DFT results

According to HISS, a vacant Al site near the interface of SiO<sub>2</sub> on both polar faces of Al<sub>0.25</sub>Ga<sub>0.75</sub>N (1.4 Å into the Al0.25Ga0.75N from interface 2, the N face, (000-1), of Al0.25Ga0.75N against SiO2, at a site bonded to 4 N, Fermi level at the VBM of Al0.25Ga0.75N, against fcc Al) (remark: one site in one model; includes a wider rearrangement of the stack; not converged with the cell's size; a hybrid's energy for a metal is a doubtful reference; not checked against measurements) has a defect formation energy E<sub>f</sub> for q = +2 of 5.53 eV.

According to r²SCAN+rVV10, the reaction SiCl4 → SiCl3* + Cl* (dissociative adsorption) on bare α-Al2O3(0001) (lateral cell size 1.37 nm²) has a Δμ<sub>z</sub> (outward), adsorbed-product state minus pre-step surface of -0.40 e Å.

According to PBEsol ΔSCF on r²SCAN+rVV10 geometries, a surface Hf atom (bonded to 6 O, and to O of the adsorbate; 1.8 Å below the adsorbate-free surface's top heavy atom; one of 2 alike) beside reacted 2,2,6,6-tetramethyl-3,5-heptanedione (enol) (split into C11H19O2 (on Hf) and H (on O)) on hydroxylated monoclinic HfO<sub>2</sub>(-111) surface (2.3 terminal OH/nm², 2.3 bridging OH/nm²) (θ = 0.57 nm⁻²) (remark: its lab check passed, but had no case like this; other products may be lower; less sure for a transition metal in a compound) has a ΔBE(Hf 4f7/2) vs. the substrate peak of 0.12 eV.

At the r²SCAN+rVV10 on r²SCAN geometries level, cleavage fracture on a (10-10) plane decorated with Cu_Ta substitutional defects in hexagonal tantalum nitride (P-6m2) (WC-type lattice, Cu density 2.95 nm⁻² or 1 in 4 primitive plane cells, charge-neutral cell, cut between atomic layers 1.70 Å apart, exposing N on one side and Ta on the other) (remark: not checked against measurements; r2SCAN probably overstates the clean faces' magnetism) shows a rigid ΔW<sub>sep</sub> per Cu atom (doped minus pure crystal) of -4.18 eV, a critical stress σ<sub>c</sub> for rigid cleavage, estimated at the r²SCAN peak-stress opening of 45.9 GPa and a relative change in cohesive strength vs. the pure crystal (estimated at the r2SCAN peak-stress separation) of -29.4 %.

At the r2SCAN level, an H atom (neighbours Ga at 1.60 Å (which has 3 O), Zn at 1.87 Å (4 O), In at 2.44 Å (4 O); nearest O at 2.63 and 2.65 Å) at an O vacancy holding one H (charge 0; as H on metal; the missing O was bonded to 1 In, 1 Ga and 1 Zn; nearest metals Ga at 1.7 Å, Zn at 2.2 Å, In at 2.3 Å, Ga at 2.8 Å and Ga at 3.3 Å) in InGaZnO<sub>4</sub> (amorphous, low density, 5.53 g/cm³) (remark: a learned potential made the glass; it may ionize in a larger cell; this form is never the stable one in HSE06) shows a s contribution to the local spin moment in the PAW sphere of 0.005 electrons.

According to r²SCAN+rVV10, α-cristobalite SiO<sub>2</sub>(101), reconstructed and bearing NH<sub>2</sub>, with 3.7 NH<sub>2</sub> nm⁻² replaced by F (A = 1.63 nm² per surface cell) (remark: the surface is metastable, as it has a lower form) has a total number of ruptured back bonds in the cell of 0.

At the harmonic transition-state theory on optB88-vdW//rev-vdW-DF2 level, BH<sub>3</sub>* → BH<sub>2</sub>* + H* on Ir(111) with 2.5 Me-amd per nm² (1.61 nm² cell, Me-amd: N,N'-dimethylacetamidinate) (remark: the same calculation in rev-vdW-DF2 missed its lab check on clean surfaces' barriers; any barrier to entering the layer is left out; no saddle was found on the path; further bonds break past the saddle) shows a log10 of the reactive sticking coefficient at 300 °C, neglecting site blocking by the layer of 0.0.

According to rev-vdW-DF2, Ru(acac)2(CO)2 adsorbed on Ru(0001) precovered with 5.7 NH per nm² (1.59 nm² cell, acac: acetylacetonate) (remark: this method missed its lab check on clean surfaces) has a coverage-induced change in adsorption energy from the clean surface (positive if weaker) of 0.57 eV.

According to optB86b-vdW on r²SCAN geometries, Ta diffusion by exchange with a vacancy in cubic hafnium carbide (Fm-3m) (on the Hf sublattice, in a pair with one Hf vacancy) (remark: the same calculation in r2SCAN missed its lab check) has a diffusion activation energy at constant vacancy concentration of 6.14 eV.

At the PBEsol level, Ir self-diffusion along the coincidence interface of Ir(111) with Ta-terminated WC-type TaN(0001) (surface cell ratio 16:13, misorientation 13.9°, ε1 = 2.7% and ε2 = 2.7% in TaN) (remark: the same calculation in r2SCAN missed its lab check; an idealized interface) shows an Ir monovacancy formation energy of 1.25 eV and an iridium self-interstitial formation energy of 4.17 eV.

At the r²SCAN+rVV10 level, the reaction AsH2* + H* → AsH* + H2(g) (elimination from an adsorbed fragment; the group's H leaves with the other site's H) at two bonded surface atoms (Ga-AsH2 and Sb-H) on otherwise bare GaSb(110) (lateral cell area of 1.58 nm²) (remark: not checked against measurements; the path's product lies well above the lowest) shows a reverse barrier from the adsorbed products of 0.93 eV.

According to LAK on r²SCAN geometries, a Ga atom (bonded to 4 O; 3.28 Å from the defect) at an O vacancy holding one H (charge -1; as H on metal; the missing O was bonded to 1 Ga and 3 Zn; nearest metals Zn at 1.5 Å, Ga at 1.7 Å, Zn at 2.0 Å, Zn at 2.3 Å and Ga at 3.5 Å) in amorphous InGaZnO_x (In/Ga/Zn molar ratio 1/3/6) (remark: such values missed their lab check; a learned potential made the glass; metals trap two of the electrons, and in HSE06 such forms are almost never as stable as charge +1) has a ⁷¹Ga quadrupolar coupling constant C_Q of -12.6 MHz.

According to RPBE, tetragonal barium titanate (P4mm) (tetragonal perovskite structure, tensile loading in the [111] direction, all other stress components relaxed) (remark: in r2SCAN the structure is unstable, or nearly so, even before it's strained; the structure may change to another form before the highest stress) has a Cauchy stress at 1.38% tensile strain of 1.14 GPa, a Cauchy stress at 1.75% tensile strain of 1.56 GPa, a Cauchy stress at 2.5% tensile strain of 2.39 GPa, a Cauchy stress at 5% tensile strain of 4.31 GPa, a Cauchy stress at 7.5% tensile strain of 5.48 GPa and a Cauchy stress at 10% tensile strain of 5.96 GPa.

According to r2SCAN, polar orthorhombic Hf<sub>0.5</sub>Zr<sub>0.5</sub>O<sub>2</sub> (space group Pca2_1) with 6.25% of the cations replaced by Al and 6.25% by Ta (Hf<sub>14</sub>Zr<sub>14</sub>Al<sub>2</sub>Ta<sub>2</sub>O<sub>64</sub> SQS (one configuration), (001) film strained biaxially by -2%, collective polarization reversal, anions crossing the cation planes, Pbcm-mediated) (remark: the same calculation in r2SCAN+rVV10 missed its lab check; real films switch at far lower fields) has an E<sub>c</sub>,int from the path's maximum slope, forward direction of 14.9 MV/cm and an intrinsic E<sub>c</sub> from the steepest slope of the path (backward) of 15.2 MV/cm.

At the HSE06 at r²SCAN's lattice level, the (Sc<sub>Si</sub>–O<sub>i</sub>) defect complex in 4H-silicon carbide (4H polytype, charge 0, Cs symmetry, local vibrational mode: the 2nd highest of 2, mostly of atoms other than the defect's O) (remark: may lie within the host's longitudinal optical band) shows a harmonic vibrational frequency of 991 cm^-1.

At the HSE06 on r²SCAN geometries level, an O atom (bonded to 3 Ga at 1.78 to 1.92 Å) in amorphous Ga2O3 (defect-free, quenched sample 5) (remark: such values missed their lab check; a learned potential made the glass) shows a ¹⁷O quadrupolar coupling constant C_Q of 5.54 MHz.